Simulation summary

Formula & Space group & System & Method & γ$_{surf}$ [J/m2] \\
\hline
intermetallic Zn$_{2}$GaBi$_{5}$(20$\bar{1}$) surface & Cm & - & r2SCAN+rVV10 & 0.41 \\
ordered Mg$_{0.5}$Cd$_{0.5}$SnP$_{2}$(102) surface & I$\bar{4}$ & - & r2SCAN+rVV10 & 0.90 \\
scandium tin oxide Sc$_{2}$SnO$_{2}$ & I4/mmm & (103) facet & r²SCAN & 0.81 \\
intermetallic La$_{3}$Ni$_{3}$Sn$_{4}$(411) surface & I$\bar{4}$3d & no spin & r²SCAN & 0.96 \\
FeTa2O6 & P42/mnm & (101) surface & r²SCAN & 1.25 \\
La6CoPb2 & Fm-3m & (211) surface, no spin & r²SCAN & 0.75 \\
intermetallic TaVW(103) surface & I4mm & - & r²SCAN & 2.91 \\
Co$_{2}$SbSe(11$\bar{2}$3) surface & P$\bar{6}$m2 & - & r2SCAN+rVV10 & 1.04 \\
strontium aluminum oxide SrAl$_{2}$O$_{4}$ & P2$_{1}$/c & (100) facet & r²SCAN & 1.28 \\
ordered Mg$_{0.2}$Hg$_{0.8}$Te(110) surface & I$\bar{4}$ & - & r²SCAN & 0.24 \\
intermetallic Co$_{3}$Sn$_{2}$(02$\bar{2}$1) surface & R$\bar{3}$m & - & r²SCAN & 1.16 \\
Ta$_{6}$Ba$_{3}$Si$_{4}$O$_{26}$(10$\bar{1}$0) surface & P$\bar{6}$2m & - & r²SCAN & 1.15 \\
lutetium silicide Lu$_{3}$Si$_{4}$ & Immm & (110) facet & r²SCAN & 1.14 \\
Ir2MnGa & Fm-3m & (110) surface & r²SCAN & 1.98 \\
scandium vanadium platinum germanide Sc$_{4}$V$_{23}$PtGe$_{24}$ & C2 & (010) facet & r²SCAN & 1.62 \\
hafnium zirconium nitride HfZr$_{5}$N$_{3}$ & Cmmm & (201) facet & r²SCAN & 2.06 \\